First-principles data

Crystal & Theory & Remark & Result \\
\hline
TiAl₃/β-Ga₂O₃(001) contact & DFT (r2SCAN) & - & interface energy -2.01 J/m² \\
Er₅Si₃/Ge(001) contact & DFT (r2SCAN) & - & interface energy -0.60 J/m² \\
Pm-3m LaAlO3(110), distorted by relaxation, on Pnma SrRuO3(100) & r2SCAN+rVV10 & an idealized interface; this method failed its lab check & inverse interface capacitance with frozen ions 2.3 m²/F; added equivalent oxide thickness with frozen ions 0.8 Å \\
P63/mcm Zr5Al3C(10-10) on Pnma CaSnO3(001) & r2SCAN+rVV10 & this method failed a lab check: work of separation & work of separation 3.45 J/m² \\
ZnSe(110) on a WS₂(0001) substrate & r2SCAN+rVV10 & - & work of separation 0.23 J/m²; shortest distance across 3.42 Å; interface dipole 0.01 eV \\
cubic CdS(110) deposited on CuAlTe₂(110) & r2SCAN+rVV10 with HSE06 band edges & - & valence offset (film less substrate) -1.42 eV \\
ZrN(110) (rock salt structure) with a Pd(001) overlayer & r2SCAN+rVV10 & - & spacing 1.98 Å \\
Bi₃Lu gate on a-HfO₂ & r2SCAN with HSE06 band edges & a learned potential made the glass; doubtful & hole barrier 4.234 eV \\
TiSi₂(010) [Cmcm] on a V₂GaC(0001) substrate & r2SCAN+rVV10 & - & work of separation 4.99 J/m²; shortest distance across 2.36 Å; contact potential -0.62 eV \\
AlSi₃ gate on a-ZrO₂ & r2SCAN with HSE06 band edges & a learned potential made the glass; doubtful & hole barrier 4.196 eV \\
MgO(100) on a HfN(100) substrate & r2SCAN+rVV10 & this method missed its lab check & static permittivity of the film's bulk crystal along the normal 9.38; electronic permittivity of the film's bulk crystal along the normal 3.01 \\
Au(111) on a TiB₂(101̄1) substrate & r2SCAN+rVV10 & - & work of separation 2.73 J/m²; shortest distance across 2.14 Å; contact potential 0.57 eV \\